First-principles data

compound  space group  case  theory  average nearest-neighbor distance around Cl (CN = 9) [Å]  average nearest-neighbor distance around Br (CN = 9) [Å]
Ba2F2BrCl  P2_1/m  2 + 2 superlattice  PBEsol  3.305  3.358